Calculated properties

* GaAl4N2As3 (space group R3m), (11-20) surface, 7.3 Å film: r²SCAN (remark: doubtful: the cells may differ in a second way, such as a distortion that only some of them made, so their differences needn't come from the stated change) electron affinity χ 3.50 eV
* YbPb (space group P4/mmm): r²SCAN density 11.15 g cm⁻³, mean nearest-neighbour (NN) spacing 3.366 Å, minimum atomic pair distance r_min 3.366 Å
* Pd4Ni5 (space group I4/mmm), (110) surface, 11.0 Å film: GGA-PBEsol mean nearest-neighbour (NN) spacing 2.452 Å, height difference between the highest and lowest nuclei in the film 9.057 Å, minimum atomic pair distance r_min 2.386 Å
* Sc3Te4(001) surface (space group C2/m), 6.3 Å thick film: r²SCAN E_surf 0.94 J m⁻²
* Hf3TiTe8, As substituting for Te (next to 3 Hf) in a sheet, 1 in 24: GGA-PBEsol energy of substitution 0.70 eV
* HfV3N4 (space group Pm-3m): SevenNet-l3i5 (machine-learned potential) formation enthalpy -1.15 eV atom⁻¹
* Ti2Nb2CN3(110) surface (space group P4/mmm), 6.5 Å thick film: GGA-PBEsol vacuum work function 3.03 eV
* Pt2PdGe (space group Fmmm), Cu_Pt (13-fold site), site fraction 1/16: PET-OMat-S (machine-learned potential) energy of substitution 0.22 eV